First-principles data

crystal  symmetry  theory  modulus of rigidity (Hill average) [GPa]  polycrystalline Young's modulus (Hill) [GPa]  C11 [GPa]  C12 [GPa]  C13 [GPa]  C33 [GPa]
Sc2Ni3Pt  R-3m  SevenNet-l3i5 (machine-learned potential)  49.53  134.0  244.5  121.1  117.6  183.0
BaCo2GeP  I4mm  MACE-MPA-0 (machine-learned potential)  39.42  101.5  133.5  43.90  65.33  103.2